MgO, complex of F on the O site and a Mg monovacancy (F_O–V_Mg), charge 0, spin 1/2, about C4v symmetry, nucleus: F with 5 Mg at 2.07 to 2.18 Å, part of the defect, 4.31 Å from the atom with the most spin | hybrid DFT (HSE06) (remark: HSE06, which gave the structure, may spread the hole too far; in a test radical the isotropic part was over 25% off the all-electron value) | ¹⁹F principal hyperfine coupling constant (smallest in magnitude) -0.26 MHz | ¹⁹F hyperfine A-tensor eigenvalue with the second-largest absolute value -0.26 MHz | ¹⁹F principal hyperfine coupling constant (largest in magnitude) 2.29 MHz | core contribution to the ¹⁹F Fermi-contact hyperfine coupling 0.02 MHz